Calculated properties

| Formula | Symmetry | System | Functional | Remark | Result |
|---|---|---|---|---|---|
| Y2Se2Te | Immm | (100) surface, 8.4 Å film | HSE | - | calculated bandgap energy 1.88 eV |
| Zr5AgIn3 intermetallic | P63/mcm | - | GGA-PBEsol | - | DOS within ~0.4 eV of E_F 0.902 states/eV per atom |
| FePtCu intermetallic | Imm2 | (1 0 0) face, 5.4 Å thick | AM05 | doubtful: it includes the strain energy of another functional's geometry | γ_surf 2.56 J/m^2 |
| NbCuIn2 intermetallic | P4/mmm | substitutional titanium on the niobium site, 1 of 8 replaced | r2SCAN+SOC | - | DOS within ~0.4 eV of E_F 0.282 states/eV per atom |
| Ca2Mg6Y | P6/mmm | neutral Mg vacancy, 27-atom cell, from the pure elements | OFR2 | doubtful: it includes the strain energy of another functional's geometry | formation enthalpy 1.14 eV |
| ScPtAl intermetallic | Pnma | neutral antisite scandium on the platinum sublattice, 24 atoms per supercell, pure elements as reference | GGA-PBEsol | - | formation enthalpy 4.11 eV |
| Co3NiGe8 | C2 | neutral Ge vacancy (site 2 of 4), 36-atom cell, from the pure elements | r²SCAN | - | formation enthalpy 1.42 eV |
| ordered Hg0.5Zn0.5S | Pna21 | (0 1 0) face, 4.0 Å thick | r²SCAN | - | electron affinity (EA) 3.81 eV |
| Sc5Se4S | Immm | - | GGA-PBEsol | - | DOS within ~0.2 eV of E_F 0.584 states/eV per atom; G_Hill 45.83 GPa; VRH Young's modulus 118.2 GPa; Poisson's ratio (Hill) 0.290; v_L (polycrystal) 5.581 km/s; transverse sound velocity v_t of the polycrystalline aggregate 3.035 km/s |
| CaNi2RuO6 (calcium nickel ruthenium oxide) | R3 | - | r2SCAN+rVV10 | - | DOS within ~0.4 eV of E_F 0.258 states/eV per atom; DOS spin polarization near E_F 56.38 %; largest atomic spin magnetic moment 1.681 μ_B |
| L12 Pt3In | Pm-3m | (1 1 1) face, 6.9 Å thick | r2SCAN+D3(BJ)+SOC | - | DOS within ~0.2 eV of E_F 0.768 states/eV per atom |
| TiMo3Se6Te2 | Imm2 | substitutional bromine on the selenium site (next to 3 Mo), 1 of 12 replaced | r2SCAN+D3(BJ) | - | unit-cell edge length a 3.389 Å; lattice parameter b 26.13 Å; lattice constant c 5.917 Å; average distance from the dopant site to its 3 nearest neighbors 2.585 Å; relative change in mean atomic volume -0.886 % |
| RhSbS3 | P21/m | 2D sheet, layer count 3 | r2SCAN+D3(BJ)+SOC | - | calculated lowest direct bandgap 0.667 eV |
| YRuZn2 intermetallic | I4/mmm | substitutional gallium on the zinc site, 1 of 16 replaced | r2SCAN+SOC | - | DOS within ~0.4 eV of E_F 0.374 states/eV per atom |
| In2MnHf2S6 (indium manganese hafnium sulfide) | C2/m | - | mBEEF | doubtful: it includes the strain energy of another functional's geometry | formation enthalpy -1.17 eV atom⁻¹ |
| Ca3La3Pd4 intermetallic | C2 | - | AM05 | - | DOS within ~0.4 eV of E_F 0.755 states/eV per atom |
| Ag11AuSn4 intermetallic | Pm | widely separated impurity pair | SevenNet-0 (machine-learned potential) | - | pairwise interaction energy ΔE_int (positive = repulsive) -0.005 eV |
| Mg2Sc3GaO8 (magnesium scandium gallium oxide) | Cm | neutral scandium vacancy defect (site 3 of 3), 28 atoms per supercell, pure elements as reference | r2SCAN+D3(BJ) | doubtful: it includes the strain energy of another functional's geometry | formation enthalpy 14.53 eV |
| Ba3Ga2 intermetallic | - | (110) thin film, t ≈ 12 Å, outermost Ba atoms replaced with Ca | GGA-PBEsol | - | work function φ 2.57 eV |
| CaLaAuZn | F-43m | - | HSE | - | DOS within ~0.4 eV of E_F 0.570 states/eV per atom |
| GeSi2C2Sn | P63mc | neutral antisite tin on the germanium sublattice, 36 atoms per supercell | GGA-PBEsol | - | DOS within ~0.4 eV of E_F 0.179 states/eV per atom |
| Ti10Sn7 intermetallic | P-31m | (10-11) face, 8.7 Å thick | r²SCAN | - | γ_surf 1.43 J/m^2 |
| MnRh2Ga | Fm-3m | (110) surface, 10.6 Å film | GGA-PBEsol | - | total magnetic moment per atom 1.03 μB per atom |
| MgPt3 intermetallic | Pm-3m | (1 1 1) face, 9.0 Å thick | SCAN+rVV10 | doubtful: it includes the strain energy of another functional's geometry | γ_surf 2.01 J/m^2 |
| BaIrGa2 intermetallic | R-3m | (11-20) face, 12.8 Å thick | HSE | doubtful: it includes the strain energy of another functional's geometry | γ_surf 0.95 J/m^2 |
| Pt5Al | C2/m | (100) surface, 11.5 Å film | BEEF-vdW | doubtful: it includes the strain energy of another functional's geometry | γ_surf 1.54 J/m^2 |
| Ta2Ru5Co intermetallic | P4/mmm | - | GGA-PBEsol | - | volume per atom 13.9 Å³/atom |
| Ti2FeRh5B2 (titanium iron rhodium boride) | P4/mbm | neutral rhodium vacancy defect (4-fold site), 40 atoms per supercell, pure elements as reference | r2SCAN+rVV10 | doubtful: it includes the strain energy of another functional's geometry | formation enthalpy 1.98 eV |
| Rh3Pt13 intermetallic | Amm2 | neutral platinum vacancy defect (site 2 of 7), supercell of 32 atoms, under rhodium-rich conditions | LDA | doubtful: it includes the strain energy of another functional's geometry | formation enthalpy 1.57 eV |
| Cu3Zn | I4/mmm | - | r²SCAN | - | unit-cell edge length a 3.594 Å; lattice constant c 7.375 Å |
| Fr2TlRhF6 (francium thallium rhodium fluoride) | Fm-3m | - | HSE | - | calculated lowest direct bandgap 4.333 eV |
| Rh3NiB2 (rhodium nickel boride) | C2/m | (1 0 0) face, 5.5 Å thick | N12 | - | work function φ 4.40 eV |